SrPd2Ge2 (I4/mmm), neutral Pd vacancy, 25-atom cell by RPBE -> mean density of states in a window of roughly ±0.4 eV centred on E_F 0.551 states/eV per atom